DFT results

Mo$_2$C [Pn$\bar{3}$m, #224] by DFT (r2SCAN) → root-mean-square Fermi velocity 4.77 10⁵ m/s, plasma frequency along a 5.02 eV, plasma frequency along b 5.02 eV, plasma frequency along c 5.02 eV
LiAg2Ge [Fm-3m] by DFT (r2SCAN) → root-mean-square Fermi velocity 10.98 10⁵ m/s, plasma frequency along a 6.81 eV, plasma frequency along b 6.81 eV, plasma frequency along c 6.81 eV